ordered Cd₀.₅Zn₀.₅Sb₂(100) surface (F222, no. 22) by r²SCAN+rVV10 -> surface formation energy 0.49 J/m^2
K₄Tl₄Al₆Si₆O₂₄ClF(111) surface (P23, no. 195) by r2SCAN -> surface formation energy 1.12 J/m^2